Computed values

DFT-HSE06 run on full-Heusler Fe2NbAl finished: calculated min. direct gap = 1.18 eV
r2SCAN+rVV10 run on monoclinic NaSrCd2GeBi (P21/m, #11) finished: shear modulus = 20 GPa, Young's modulus E = 51 GPa
DFT-r2SCAN run on orthorhombic MgZn2Se3 (1 0 0) (Imm2, #44) finished: γ_surf = 0.45 J/m²
r2SCAN+rVV10 run on monoclinic Ba3MgTe4 (P21/m, #11) finished: formation enthalpy = -1.83 eV per atom
DFT-r2SCAN run on orthorhombic MnFeGe2 (Amm2, #38) finished: calculated band gap E_g = 0.00 eV
r2SCAN+rVV10 run on CuSnP (R-3m) finished: net magnetic moment μ = 0.00 μ_B/atom
r2SCAN+rVV10 run on orthorhombic YCuAu2 (0 0 1) (Pmmn, #59) finished: γ_surf = 1.26 J/m²
r2SCAN+U run on rhombohedral Zn5FeScO8 (R3m, #160) finished: formation enthalpy = -2.07 eV per atom